Computed values

formula & space group & system & method & result \\
\hline
strontium palladium antimonide SrPdSb & P6$_{3}$/mmc & Bi$_\text{Sb}$, 1 in 8 & DFT-LDA & density of states N(E) averaged over approximately E$_{F}$ ± 0.4 eV 0.691 states/eV per atom \\
K2NbRuO6 & Fm-3m & neutral C interstitial, 30-atom cell, from the pure elements & r2SCAN+rVV10 & formation energy E$_{f}$ 2.70 eV \\
calcium copper oxide CaCu$_{2}$O$_{3}$ & Pmmn & Pb$_\text{Cu}$, 1 in 16 & r²SCAN & density of states N(E) averaged over approximately E$_{F}$ ± 0.4 eV 0.285 states/eV per atom \\
SrMg$_{2}$Rh$_{2}$ intermetallic & P4/mbm & (100)-oriented surface, 7.8 Å film & r²SCAN & density of states N(E) averaged over approximately E$_{F}$ ± 0.2 eV 0.602 states/eV per atom \\
magnesium silver indium selenide Mg$_{2}$AgInSe$_{4}$ & Cm & - & GGA-PBEsol & isotropic shear modulus μ (Hill approximation) 13.39 GPa; Hill Young's modulus E$_{H}$ 36.59 GPa; VRH Poisson's ratio 0.366; polycrystalline P-wave velocity 3.721 km s⁻¹; aggregate shear-wave velocity V$_{S}$ 1.711 km s⁻¹; Debye temperature from elastic constants 192.2 K \\
SrPd$_{2}$Al intermetallic & P6$_{3}$/mmc & (10-10)-oriented surface, 7.5 Å film & r²SCAN & work function φ 3.17 eV \\
Li$_{2}$HgHF$_{6}$ & C2/m & neutral V$_\text{F}$ (next to 1 Hg and 2 Li), 30-atom cell & vdW-DF2 & density of states N(E) averaged over approximately E$_{F}$ ± 0.4 eV 0.189 states/eV per atom \\
Fe4CoAl & P4/mmm & - & optPBE-vdW & density of states N(E) averaged over approximately E$_{F}$ ± 0.4 eV 0.905 states/eV per atom; near-E$_{F}$ spin polarization -35.48 %; largest local spin magnetic moment μ$_{spin}$ 2.602 μ_B \\